{"compound": "InGaZnO4", "space_group": "P2/m", "system": "vanadium (V, which isn't a vacancy) on Ga's site, Ga and Zn ordered in rows, charge +2, atom: Ga with 5 O at 1.87 to 2.09 Å, 3.3 Å from the defect", "method": "r2SCAN meta-GGA", "Ga Bader charge q (ground state) [e]": 1.93, "change in Ga Bader charge relative to the perfect crystal [e]": 0.00}
{"compound": "bare GaN(10-10)", "system": "surface Ga atom (bonded to 3 N, and to O of the adsorbate; 0.1 Å below the adsorbate-free surface's top heavy atom) beside reacted MoO2Cl2 (split into ClMoO2 (on Ga and N) and Cl (on Ga)), coverage 1.01 per nm²", "method": "r2SCAN on r2SCAN+rVV10 geometries", "remark": "other products may be lower", "ground-state QTAIM charge of Ga [e]": 1.67, "net Bader charge of the core-ionized gallium atom, core-hole charge included [e]": 2.00}